Calculated properties

With transition-state theory on r²SCAN+rVV10, we obtain for SiH3(NSi2H6) adsorbed on pristine TiN(100) (1.16 nm² cell, gas at 10 Pa) (remark: not checked against measurements) a log10 of the equilibrium fractional coverage by the intact molecule at 250 °C, ignoring reactions of 0.0.
Calculations on benzotriazole adsorbed on clean W(110) (1.13 nm² cell, gas at 10 Pa) with transition-state theory on rev-vdW-DF2//r²SCAN+rVV10 (remark: this method missed its lab check on desorption) yield a log10 of the equilibrium fractional coverage by the intact molecule at 250 °C, ignoring reactions of 0.0.
Calculations on tricarbonyl(trimethylenemethane)ruthenium adsorbed on a full inhibitor layer of ethanol (bound by EtOH → C2H5O* + ½ H2; 5.9 per nm²), less one molecule per cell, on clean Mo(110) (1.54 nm² cell, gas at 10 Pa) with transition-state theory on optB88-vdW//r²SCAN+rVV10 (remark: not checked against measurements; it binds more strongly between the inhibitors; the reference layer relaxed to a lower form; with estimated vibrations) yield a log10 of the equilibrium fractional coverage by the intact molecule at 250 °C, ignoring reactions of -10.7.
Calculations on tetrakis(dimethylamido)zirconium adsorbed on amorphous Al2O3 with 7.2 OH per 100 Å² of surface (1.11 nm² cell, gas at 10 Pa) with transition-state theory on optB88-vdW//r²SCAN+rVV10 (remark: not checked against measurements; crowded by its periodic images; includes a surface proton's move; one patch of a glass that a learned potential made; the slab has a lower form) yield a log10 of the equilibrium fractional coverage by the intact molecule at 250 °C, ignoring reactions of -0.2.